gas-phase ion-pair formation e⁻ + InCl3(PMe3) → InCl2(PMe3)⁺ + Cl⁻ + e⁻; B2GP-PLYP-D3(BJ)//ωB97X-D3(BJ) (remark: not checked against measurements); reaction threshold energy from thermochemistry at 0 K 6.82 eV
gas-phase dissociative ionization e⁻ + TeMe(SiH3) → TeMe + SiH3⁺ + 2 e⁻; ωB97M-V//ωB97X-D3(BJ) (remark: not checked against measurements); reaction threshold energy from thermochemistry at 0 K 10.56 eV
dipolar dissociation (DD) channel e⁻ + GeCl2Br → Cl⁻ + [GeClBr]⁺ + e⁻ (gas phase); CCSD(T)//ωB97X-D3(BJ) (remark: not checked against measurements); reaction threshold energy from thermochemistry at 0 K 8.30 eV
electron-induced loss of a singly charged oxygen cation from gas-phase AlOBr leaving neutral AlBr and 2 free electrons; B2GP-PLYP-D3(BJ)//ωB97X-D3(BJ) (remark: not checked against measurements); reaction threshold energy from thermochemistry at 0 K 18.05 eV
the gas-phase dissociative ionization e⁻ + SiH2I → SiH2⁺ + I + 2 e⁻; PBE0-D3(BJ)//ωB97X-D3(BJ) (remark: not checked against measurements); reaction threshold energy from thermochemistry at 0 K 11.47 eV
dipolar dissociation (DD) channel e⁻ + WFCl3 → F⁻ + [WCl3]⁺ + e⁻ (gas phase); CCSD(T)//ωB97X-D3(BJ) (remark: not checked against measurements; a ground state's spin is unsure); reaction threshold energy from thermochemistry at 0 K 9.91 eV
electron-impact fragmentation of Fe(CO)3(NH3) gas into the anion Fe(CO)3⁻ and the cation NH3⁺; r2SCAN-D4//ωB97X-D3(BJ) (remark: not checked against measurements; a ground state's spin is unsure); reaction threshold energy from thermochemistry at 0 K 9.35 eV
dissociative electron capture by gaseous MnOF2 to give MnOF⁻ and atomic fluorine; PBE0-D3(BJ)//ωB97X-D3(BJ) (remark: not checked against measurements; the double hybrid and the other functionals disagree); reaction threshold energy from thermochemistry at 0 K 1.76 eV
loss of O⁻ from RhOBr2 on gas-phase electron attachment to leave neutral RhBr2; CCSD(T)//ωB97X-D3(BJ) (remark: not checked against measurements; some of this molecule's thresholds have a large triples correction); reaction threshold energy from thermochemistry at 0 K 2.41 eV
gas-phase dissociative ionization e⁻ + SiMe2(OiPr) → SiMe(OiPr) + CH3⁺ + 2 e⁻; CCSD(T)//ωB97X-D3(BJ) (remark: not checked against measurements); reaction threshold energy from thermochemistry at 0 K 11.95 eV
dipolar dissociation (DD) channel e⁻ + LaCl3(C2H4) → Cl⁻ + [LaCl2(C2H4)]⁺ + e⁻ (gas phase); CCSD(T)//ωB97X-D3(BJ) (remark: not checked against measurements); reaction threshold energy from thermochemistry at 0 K 7.38 eV
the gas-phase dissociative electron attachment e⁻ + Ru(EtCp)Et → Ru(EtCp) + C2H5⁻; PBE0-D3(BJ)//ωB97X-D3(BJ) (remark: not checked against measurements); reaction threshold energy from thermochemistry at 0 K 3.48 eV
gas-phase dissociative electron attachment e⁻ + Sn(NEtMe)2 → Sn(NEtMe)⁻ + NEtMe; ωB97M-V//ωB97X-D3(BJ) (remark: not checked against measurements); reaction threshold energy from thermochemistry at 0 K 1.89 eV
gas-phase dissociative ionization e⁻ + CoCl2(SMe2) → CoCl2 + Me2S⁺ + 2 e⁻; r2SCAN-D4//ωB97X-D3(BJ) (remark: not checked against measurements); reaction threshold energy from thermochemistry at 0 K 9.46 eV
gas-phase dissociative electron attachment e⁻ + WO2H(OiPr) → WO2H⁻ + OiPr; B2GP-PLYP-D3(BJ)//ωB97X-D3(BJ) (remark: not checked against measurements; a ground state's spin is unsure); reaction threshold energy from thermochemistry at 0 K 3.35 eV
electron-induced fragmentation of gas-phase BaO into O⁺, a neutral barium atom and 2 outgoing electrons; r2SCAN-D4//ωB97X-D3(BJ) (remark: not checked against measurements); reaction threshold energy from thermochemistry at 0 K 19.90 eV
the gas-phase dissociative ionization e⁻ + Me2O → OCH3⁺ (rearranged) + CH3 + 2 e⁻, parent molecule: dimethyl ether; B2GP-PLYP-D3(BJ)//ωB97X-D3(BJ) (remark: this method's mean absolute error is over its lab check's limit); reaction threshold energy from thermochemistry at 0 K 10.62 eV
gas-phase dissociative ionization e⁻ + VO(OMe) → VO + OCH3⁺ (rearranged) + 2 e⁻; PBE0-D3(BJ)//ωB97X-D3(BJ) (remark: not checked against measurements); reaction threshold energy from thermochemistry at 0 K 11.08 eV
the gas-phase ion-pair formation e⁻ + InF2Br → InFBr⁺ + F⁻ + e⁻; PBE0-D3(BJ)//ωB97X-D3(BJ) (remark: not checked against measurements); reaction threshold energy from thermochemistry at 0 K 9.37 eV
gas-phase dissociative ionization e⁻ + GeMe2(NH2)2 → GeMe(NH2)2⁺ + CH3 + 2 e⁻; r2SCAN-D4//ωB97X-D3(BJ) (remark: not checked against measurements); reaction threshold energy from thermochemistry at 0 K 9.00 eV
gas-phase ion-pair formation e⁻ + InHEt2 → InEt2⁺ + H⁻ + e⁻; ωB97M-V//ωB97X-D3(BJ) (remark: not checked against measurements); reaction threshold energy from thermochemistry at 0 K 7.94 eV
the gas-phase dissociative electron attachment e⁻ + TaF5(C2H4) → TaF4(C2H4)⁻ + F; r2SCAN-D4//ωB97X-D3(BJ) (remark: not checked against measurements); reaction threshold energy from thermochemistry at 0 K 3.16 eV
gas-phase dissociative ionization e⁻ + Sr(allyl)2 → Sr(allyl)⁺ + allyl + 2 e⁻; B2GP-PLYP-D3(BJ)//ωB97X-D3(BJ) (remark: not checked against measurements); reaction threshold energy from thermochemistry at 0 K 7.41 eV
gas-phase ion-pair formation e⁻ + WCp(NO) → W(NO)⁺ + Cp⁻ + e⁻; B2GP-PLYP-D3(BJ)//ωB97X-D3(BJ) (remark: not checked against measurements; a ground state's spin is unsure; spin-contaminated); reaction threshold energy from thermochemistry at 0 K 10.75 eV
ionizing electron–NiCl2(AsH3) collision producing NiCl2 + AsH3⁺ + 2e in the gas phase; r2SCAN-D4//ωB97X-D3(BJ) (remark: not checked against measurements); reaction threshold energy from thermochemistry at 0 K 10.39 eV
capture of a free electron by vapor-phase Ta(OH)4 with dissociation to Ta(OH)3⁻ + OH; B2GP-PLYP-D3(BJ)//ωB97X-D3(BJ) (remark: not checked against measurements; spin-contaminated); reaction threshold energy from thermochemistry at 0 K 4.51 eV
gas-phase dissociative ionization e⁻ + HfCp(NMe2)3 → HfCp(NMe2)2⁺ + NMe2 + 2 e⁻; r2SCAN-D4//ωB97X-D3(BJ) (remark: not checked against measurements); reaction threshold energy from thermochemistry at 0 K 8.92 eV
gas-phase dissociative ionization e⁻ + iPrNH2 → CH3CH(CH2)NH2 + H⁺ + 2 e⁻, parent molecule: isopropylamine; r2SCAN-D4//ωB97X-D3(BJ); reaction threshold energy from thermochemistry at 0 K 17.71 eV
the gas-phase dissociative ionization e⁻ + NClBr → NBr + Cl⁺ + 2 e⁻; PBE0-D3(BJ)//ωB97X-D3(BJ) (remark: not checked against measurements); reaction threshold energy from thermochemistry at 0 K 15.10 eV
gas-phase dissociative ionization e⁻ + B(CH2Ph)Cl2 → B(CH2Ph)Cl + Cl⁺ + 2 e⁻; PBE0-D3(BJ)//ωB97X-D3(BJ) (remark: not checked against measurements); reaction threshold energy from thermochemistry at 0 K 18.12 eV
gas-phase electron-impact dissociative ionization CaH + e⁻ → Ca⁺ + H + 2e⁻; PBE0-D3(BJ)//ωB97X-D3(BJ) (remark: not checked against measurements); reaction threshold energy from thermochemistry at 0 K 7.81 eV
gas-phase dissociative electron attachment e⁻ + AsCl2(NHMe) → AsCl2 + NHMe⁻; ωB97M-V//ωB97X-D3(BJ) (remark: not checked against measurements); reaction threshold energy from thermochemistry at 0 K 2.38 eV